Simulation summary

crystal; symmetry; case; theory; result
Ba2Cu(OH)6; P21/c, monoclinic; (010) slab, outermost layer H, subsurface half a layer of O4H2 and BaH; DFT-r2SCAN; outward shift δz of outer H atoms with respect to mid-slab -0.33 angstrom
Cu2FeSnS4; I-42m, tetragonal; (101) slab, outermost layer half a layer of Sn, subsurface S; DFT-r2SCAN; "mean surface excess energy per unit area 0.58 J m-2; mean tensile surface stress averaged over in-plane directions 0.4 N/m"
InAlSb2; R3m, rhombohedral; Si-for-Al substitution (Si_{Al}); r2SCAN+rVV10 with HSE06 band edges; "donor level (+1/0) above E_v 0.99 eV; donor level (+1/0) below E_c 0.17 eV"
Sr3Te2Se; P-3m1; (10-12) surface, ending in Sr3Te2Se over Sr3Te2Se, from the bulk band edges; DFT-HSE06; EA 2.35 eV